DFT results

* gas-phase reaction GeCl3I → GeCl3 + I: a collision-limit estimate on ωB97M(2)//PBE0-D3(BJ) (remark: not checked against measurements) log10 of the upper limit to the high-pressure-limit rate constant (s⁻¹) at 200 °C -10.8, log10 of the upper limit to the high-pressure-limit rate constant (s⁻¹) at 300 °C -5.9, log10 of the upper limit to the high-pressure-limit rate constant (s⁻¹) at 400 °C -2.6
* aqueous cleavage of the Ge-H bond of GeH(GeH3)2-H (a cluster model of germanium) by OH⁻ with N(CH3)4⁺, 1 M pre-complexed etchant, +3 explicit H2O, direct reaction, no adduct formed: ωB97M-V/C-PCM//B3LYP-D4 (remark: this method missed its lab check; in ωB97M-V/SMD it lies below a neighboring minimum, so is no barrier from that side) relative free energy of the second transition structure (H transfer) at 25 °C, with the sum of the isolated reactants set to zero 107.3 kJ/mol
* the reactant complex of the gas-phase reaction WCl5 + cyclo[CH2SiH2CH2SiH2] → W(CH2SiH2CH2SiH2Cl)Cl4, doublet; second reactant: a molecular model of a carbosilane ring of two Si; surface modeled: a low-k organosilicate: ωB97X-D3(BJ) d(W–Cl) for the bond broken by the reaction 2.33 Å, Mayer bond order for the tungsten–chlorine bond that undergoes cleavage in the reaction 1.01, d(Si–C) for the bond broken by the reaction 1.86 Å, Mayer bond order for the silicon–carbon bond that undergoes cleavage in the reaction 1.08, W-C internuclear distance for the bond formed in going from reactants to products 4.07 Å, MBO(W–C) for the bond formed during the reaction 0.00
* gas-phase reaction RuF5 → RuF4 + F: r2SCAN+rVV10//PBE0-D3(BJ) (remark: not checked against measurements) enthalpy change for the reaction at 298 K 302.5 kJ/mol
* freestanding (010)-oriented monoclinic Hf0.5Zr0.5O2 (P21/c) thin film with a thickness of 6 cation layers, 2 additional O incorporated as peroxide at each surface, cell area 27 Å², Hf and Zr on alternating atomic planes: r2SCAN+rVV10 (remark: not checked against measurements; the k-mesh can miss a band edge) average ionization potential of the two surfaces 7.71 eV, mean of the top- and bottom-surface EAs 4.08 eV, computed bandgap energy (counting any surface states) 3.63 eV
* native oxide of molybdenum, modeled as amorphous MoO3 with 4.1 OH per nm², reaction HfCpCl3 → Hf(C5H5)Cl2* + Cl* (HfCpCl3 = trichloro(cyclopentadienyl)hafnium), surface cell area 1.46 nm²: rev-vdW-DF2//r2SCAN+rVV10 (remark: r2SCAN+rVV10 missed its lab check on barriers; from a constrained structure, not a true saddle; one patch of a glass that a learned potential made) transition-state energy relative to the adsorbed state 0.51 eV, transition-state energy relative to the separated reactants -0.43 eV
* bare Ru(0001), reaction HfI4 → HfI3* + I* at a full inhibitor layer of butylphosphonic acid (bound by BuPO3H2 → PC4H10O3* + ½ H2; 5.7 per nm²), less one molecule per cell,, 1.57 nm² cell: rev-vdW-DF2//r2SCAN+rVV10 (remark: not checked against measurements; from a constrained structure, not a true saddle; includes a rearrangement of the surface; the inhibitors move aside, over an unknown barrier; the reference layer relaxed to a lower form; the top may be a constrained point on the way into the layer) transition-state energy relative to the separated reactants 1.96 eV, ΔETS, inhibited minus uninhibited surface, each at its best site 6.89 eV
* dangling bond on twofold Si-coordinated N with H added near the Si3N4/Si(001) interface, a-Si3N4 side of interface 1, d = 4.4 Å: HISS (remark: one site in one model; a lower structure may be missing; not checked against measurements) ΔE_pass (molecular H2 reference, EF at Si midgap, negative if exothermic) -1.86 eV
* α-quartz GeO2, Cr-for-Ge substitution: DD-RSH-CAM (remark: this method missed its lab check on levels) ZPL (h⁺ capture at q = -1) 5.66 eV, lattice relaxation energy for hole capture by the -1 charge state 1.61 eV, average vibrational quantum for hole capture by a center of charge -1 93 meV, crossing-point barrier for nonradiative multiphonon hole capture by the center in charge state -1 2.55 eV, emission peak energy for radiative hole capture in charge state -1 4.05 eV, photoluminescence linewidth at 300 K for recombination of a valence-band hole with the defect in charge state -1 0.94 eV
* amorphous InGaZnO4 of low density (5.53 g/cm³), O atom (bonded to 2 In and 2 Zn at 1.93 to 2.43 Å), defect-free, quenched sample 1: r2SCAN with semicore states (remark: such values missed their lab check; a learned potential made the glass) ¹⁷O C_Q 1.84 MHz
* LuNiAl (P-62m), relaxed using the r2SCAN functional: r2SCAN vF (Fermi-surface average) 4.70 ×10⁵ m/s
* Ir (Fm-3m), N interstitial at the 60° 1/2⟨110⟩ dislocation, b = 1/2⟨110⟩, ξ ∥ ⟨110⟩, (111) glide plane, defect repeated periodically every 8.1 Å along the line: r2SCAN on PBEsol geometries (remark: this method missed its lab check in other metals) dislocation binding energy Eb (Eb > 0 means attraction) 1.72 eV
* the Nb vacancy on Al/Nb-terminated D022 Al3Nb(112), ideal cut: RPBE (remark: not checked against measurements; uses lower magnetic states in which it wasn't relaxed) E_form^eff (T = 300 °C, vs. bulk crystal at exact stoichiometry) 0.38 eV
* short-circuited NbN(111)/AlN(0001)/NbN(111) capacitor with a wurtzite film and N-terminated electrodes, single-domain slab with 8 cation planes, NbN in the NaCl structure strained to fit it, atomically abrupt interfaces: PBEsol with a finer k-mesh on r2SCAN+rVV10 geometries (remark: the same calculation in r2SCAN+rVV10 missed its lab check; an electrode reconstructed; includes any change in the interface's bonding) ΔφBn on switching P from pointing toward the electrode to pointing away from it 0.79 eV
* tetrahydrofuran adsorbed on α-cristobalite SiO2(101) with 4.9 single silanols per nm², coverage 0.61 per nm², intact: ωB97M-V//r2SCAN+rVV10 (remark: the same calculation in r2SCAN+rVV10 missed its lab check) adsorption energy E_ads (negative = exothermic) -0.81 eV
* perovskite SrZrO3 with 2 Ba for Sr in 8 formula units, one quasi-random cell, stress-free, space group P21/m, pseudocubic axes a ≤ b ≤ c: LDA (remark: the same calculation in PBEsol on the r2SCAN+rVV10 structure missed its lab check) optical dielectric constant along the a axis 4.72, high-frequency dielectric constant along b 4.73, optical dielectric constant along the c axis 4.77
* fcc Cu(111) / fcc Rh(111) interface, listed from the bottom up, coherent, strained by up to 3.1%, close-packed rows parallel: RPBE (remark: the same calculation in r2SCAN missed its lab check; an idealized interface) Wa for Rh over Cu 2.81 J m⁻²
* rearranged form of amorphous Si3N4 with NH2 and NH, recoil ejection of Si from the surface, kick along the outward normal to the Si atom, which has 4 Si-N bonds to the surface and lies 3.29 Å below the highest atom, 1.16 nm² cell at 0 K: r2SCAN (remark: a learned potential made the glass) mean length of its Si-N bonds to the surface (before the kick) 1.73 Å, Bader charge on the kicked Si atom before the kick 3.04 e, average QTAIM charge of the N atoms directly bonded to it before the impulse -2.21 e
* gas-phase reaction ReO3Me + NH3 → ReO3(NH2) + CH4: r2SCAN-D4//PBE0-D3(BJ) (remark: not checked against measurements) ΔH(298 K) of reaction -48.4 kJ/mol
* perovskite SrTiO3:Zr (1 Zr_Ti per 4 f.u.), film orientation: (110), biaxial strain: -2%, SG: P1: r2SCAN+rVV10 (remark: not checked against measurements; for one orientation of the dopants) O weight at the valence band maximum (VBM) 0.96, fraction of Ti character at the bottom of the conduction band 0.89, fraction of O character at the bottom of the conduction band 0.07
* bare Mo(110) vs. amorphous Si3N4, NH2 and NH densities 4.3 and 4.3 nm⁻², initial uptake of MoOF4 with no inhibitor, precursor partial pressure 10 Pa: transition-state theory on optB88-vdW//r2SCAN+rVV10 (no better than guessing on published processes) (remark: r2SCAN+rVV10 missed its lab check on sticking probabilities; first steps on ideal surfaces, not a film's selectivity; one patch of a glass that a learned potential made; the slab has a lower form; this approach missed its lab check on selectivity; uptake on Mo(110) may be too high) log10 uptake rate on Mo(110) minus log10 uptake rate on Si3N4 at 250 °C 0.0, log10 uptake rate on Mo(110) minus log10 uptake rate on Si3N4 at 400 °C 0.0, log10 uptake rate on Mo(110) minus log10 uptake rate on Si3N4 at 550 °C 0.0
* decomposition of surface-bound SiClN(CH3)2 to surface-bound N(CH3)2 and SiCl on silicon-terminated NbSi2(10-12): optB88-vdW//rev-vdW-DF2 (remark: not checked against measurements) surface reaction energy ΔE, each adsorbate in its own cell -0.34 eV
* Ga–As bond cleavage in GaCl2(H2O)-AsH2 (a cluster model of GaAs) by OH⁻ in aqueous solution, hydrolysis in 1 M etchant with 3 extra explicit solvent waters: ωB97M-V/SMD//B3LYP-D4 (remark: this method missed its lab check; the change with temperature is unreliable; the metal has fewer neighbors than in many solids, so may react far more easily than its film; the metal may hold too few waters; ωB97M-V's barriers on metals are below measured ones) Δ‡G at 80 °C (greatest increase from the reactants or any preceding local minimum) 108.2 kJ/mol, log10 of the per-bond transition state theory rate in s⁻¹ at 80 °C in 1 M etchant -3.1
* aqueous cleavage of the Hf-O bond of Hf(OH)3-OSi(OH)3 (a cluster model of a silicate of Hf) by acid hydrolysis with H3O⁺, hydrolysis in 1 M etchant with 3 extra explicit solvent waters: PBE0-D3(BJ)/SMD//B3LYP-D4 (remark: this method missed its lab check; the change with temperature is unreliable; the metal has fewer neighbors than in many solids, so may react far more easily than its film; the metal may hold too few waters; ωB97M-V's barriers on metals are below measured ones; forms with a further bridge, which can be much lower, were left out) log10 of the per-bond transition state theory rate in s⁻¹ at 80 °C in 1 M etchant 4.2, log10 of the per-bond transition state theory rate in s⁻¹ at 160 °C in 1 M etchant 5.6
* near-interface Si dangling-bond defect backed by one N and two C at nitrided SiO2 on 4H-SiC(11-20), 0.6 Å into the 4H-SiC from interface 1, total charge 0, reaction: Si-H + HF → Si-F + H2: r2SCAN+rVV10 + transition-state theory with a kT/h prefactor (remark: one path at one site in one model; the products have a lower arrangement; not checked against measurements) log10 kr (s⁻¹, ZPE-corrected, T = 125 °C) -9.5, log10 kr (s⁻¹, ZPE-corrected, T = 400 °C) -0.1
* P21/c Hf0.5Zr0.5O2 with 3.12% of the cations replaced by Ca, charge-balanced by O vacancies at 1.56% site concentration, cell and ions relaxed to zero stress, single Zr16Hf15CaO63 SQS cell: r2SCAN (remark: not checked against measurements) direction-averaged optical permittivity 4.64
* formation of the Fe(OH)2⁺/O⁻ ion pair in electron collisions with free FeO(OH)2 molecules: B2GP-PLYP-D3(BJ)//ωB97X-D3(BJ) (remark: not checked against measurements; the double hybrid and the other functionals disagree; spin-contaminated) thermodynamic threshold (T = 0 K) 9.58 eV
* bare α-Al2O3(0001), surface Al atom (bonded to 5 O; 0.7 Å below the adsorbate-free surface's top heavy atom) beside reacted AlMe3 (split into CH3Al (on O) and 2 × CH3 (on Al)), coverage 0.73 per nm²: PBEsol ΔSCF on r2SCAN+rVV10 geometries (remark: its lab check passed, but had no case like this; other products may be lower) Al 2p3/2 core-level shift with respect to the substrate line 0.03 eV
* an O vacancy with added H near the interface of amorphous HfO2 on amorphous In3GaZn2O8, 2.0 Å into the amorphous HfO2 from interface 1: HSE06 (remark: one site in one model) spin-only total magnetic moment of the supercell, charge state +1 0.00 μ_B, length of the shortest bond formed by the H atom, with Zn, charge state +1 1.738 Å, net atomic charge on the H atom from IAO population analysis, charge state +1 -0.42 e
* diamond cubic Si, B–vacancy pair, charge -1, spin 1, about C3v symmetry, nucleus: Si with 4 Si at 2.36 to 2.37 Å, 2.37 Å from the atom with the most spin, mean of 6 alike: HSE06 (remark: the isotropic part lacks core polarization) ²⁹Si Fermi contact term -10.9 MHz, axial spin-dipolar term b of the ²⁹Si A-tensor (A∥ = a_iso + 2b) -2.24 MHz
* amorphous-SiO2/β-Ga2O3(-201) stack, Ga atom (bonded to 4 O at 1.81 to 1.94 Å; 0.6 Å into the β-Ga2O3 from the interface) in a stack: HSE06 ΔSCF (remark: atoms' shifts narrowly missed their lab check; one small model of the interface) Ga 2p photoemission peak shift on the binding-energy scale, measured from the mean position inside the β-Ga2O3 0.21 eV
* monoclinic ZrO2, Ti-for-Zr substitution paired with a C-for-O substitution, defect charge +2, O site with CN = 3, C1 point symmetry: RPBE at r2SCAN's lattice ⟨d(C–O)⟩ over 2 O neighbors of the defect C 1.483 Å